1. cubic Zr$_3$InC (Pm$\bar{3}$m, no. 221): PBEsol, harmonic lowest non-acoustic phonon frequency at Γ using the PBEsol functional (negative values denote imaginary modes) 132 cm-1, highest Γ-point phonon frequency without LO-TO splitting (PBEsol) 579 cm-1, lowest cell-doubling zone-boundary phonon frequency from PBEsol (imaginary frequencies given as negative) -26 cm-1, PBEsol frequency of the most unstable phonon mode (negative, or 0 if no mode is unstable) -26 cm-1, ω$_{max}$ (PBEsol phonons) 586 cm-1, octahedral tilt mode frequency (PBEsol, negative if imaginary) 76 cm-1
2. rhombohedral Sc$_2$GeI$_2$ (R$\bar{3}$m, no. 166): r2SCAN+rVV10 density 4.90 g/cc, signed distance to the hull of all other phases (positive above) -44 meV/atom, atomization energy per atom 4.34 eV atom⁻¹
3. orthorhombic NaAgF$_2$ (Pmmn, no. 59): r²SCAN E$_{form}$ -2.02 eV atom⁻¹
4. cubic K$_2$RhGaH$_6$ (Fm$\bar{3}$m, no. 225): HSE06 cell volume per atom 12.8 Å^3/atom
5. triclinic Li$_4$Tl$_2$BeCl$_{12}$ (P1, no. 1): r2SCAN, of the electrons alone, at long wavelengths birefringence Δn 0.044, optical index n 1.863
6. Tb3ONSe2 (C2/m): r²SCAN (remark: 4f levels left out) theoretical band gap 2.44 eV
7. LiLu2Pd3 (P4/mmm), wavelength: 633, thickness: 10: PBEsol, for the best-conducting or the mean polarisation lowest plasmon resonance energy (max-conductivity or avg. polarization) 10.84 eV
8. TlLaTeO6 (P312): HSE06 theoretical band gap 3.72 eV
9. cubic CsPbF3 (Pm-3m): HSE06 theoretical band gap 3.81 eV
10. hexagonal BaPtP (P$\bar{6}$m2, no. 187): r2SCAN, for the best-conducting or the mean polarisation photon energy at which the imaginary part of the interband dielectric function reaches 1 (highest-conductivity polarization or polarization average) 0.81 eV, lowest plasmon resonance energy (max-conductivity or avg. polarization) 12.19 eV
11. BaNb2WSe6 (R32): r2SCAN+rVV10 density 6.45 g/cc, atomization energy per atom 5.24 eV atom⁻¹
12. tetragonal ZrZnGe (I4/mmm, no. 139): r²SCAN minimum directional plasma frequency 3.11 eV, highest Drude plasma frequency along any direction 4.56 eV, root-mean-square band velocity at E$_F$ 5.56 10⁵ m/s, resistivity scaling figure of merit ρ$_0$ × λ 17.7 10⁻¹⁶ Ω m², ρλ along the best axis 15.0 10⁻¹⁶ Ω m², resistivity times electron mean free path along the axis where the product is largest 27.7 10⁻¹⁶ Ω m²
13. trigonal Sr$_2$SnSe$_3$ (P$\bar{3}$m1, no. 164): HSE06 theoretical band gap 1.93 eV
14. Ti5Tc2Zn (P4/mmm): r²SCAN total magnetic moment per atom 0.00 μB/atom
15. tetragonal KCuF$_3$ (P4/mbm, no. 127): r2SCAN, harmonic band-edge frequency ratio f$_{upper}$/f$_{lower}$ of the first phononic bandgap calculated with r2SCAN (1 if no gap exists) 1, r²SCAN maximum phonon frequency ω$_{max}$ 517 cm-1, lowest zone-center optical phonon frequency from r2SCAN (imaginary modes shown as negative) 84 cm-1
16. rhombohedral LiCaAl$_4$ (R$\bar{3}$m, no. 166): r²SCAN density 2.17 g/cc, signed distance to the hull of all other phases (positive above) 55 meV/atom, atomization energy per atom 3.20 eV atom⁻¹, N(E$_F$) 0.45 per eV per atom